Computed values

crystal & symmetry & case & theory & remark & specific surface energy [J/m^2] \\
\hline
(101) Zn₂GeTe₄ surface & I4̄2m, No. 121 & film 5.3 angstroms in thickness & WC & doubtful: it includes the strain energy of another functional's geometry & 0.30 \\
zirconium nickel sulfide Zr₂NiS₄ & Cm, No. 8 & (010) slab, film 7.3 angstroms in thickness & SG4 & doubtful: it includes the strain energy of another functional's geometry & 0.94 \\